DFT results

r2SCAN predicts that tetragonal V2Cr4Ga3N3 [I4mm, No. 107] has a G-modulus of 75 GPa and an E of 190 GPa. r2SCAN predicts that Hf3TiC4 [Pm-3m] has a G-modulus of 191 GPa and an E of 456 GPa. r2SCAN predicts that tetragonal Ba2TiTaO6 [P4/mmm, No. 123] has a G-modulus of 110 GPa and an E of 272 GPa. r2SCAN gives MgZn2-type Mo2Ni3Si a G-modulus of 145 GPa and an E of 367 GPa. r2SCAN predicts that CaYAlO4 [I4mm] has a G-modulus of 116 GPa and an E of 287 GPa. r2SCAN gives monoclinic Ti3VO5 [Cm, No. 8] a G-modulus of 84 GPa and an E of 220 GPa. PBEsol gives tetragonal CoPdSe2 [P42/mmc, No. 131] a G-modulus of 10 GPa and an E of 30 GPa. r2SCAN predicts that FeRuRhSn [F-43m] has a G-modulus of 72 GPa and an E of 194 GPa.